DFT results

Within DFT (r2SCAN), zirconia (space group No. 14) (monoclinic baddeleyite phase, a < b < c, β = 99°, [100] tension, all other stress components relaxed) is found to have a Zr-O bond length (most elongated bond of this type) under a tensile strain of 10% of 2.173 Å, a Zr-O bond length (most elongated bond of this type) under a tensile strain of 11.2% of 2.189 Å, a Zr-O bond length (most elongated bond of this type) under a tensile strain of 11.9% of 2.198 Å and a Zr-O bond length (most elongated bond of this type) under a tensile strain of 12.2% of 2.205 Å.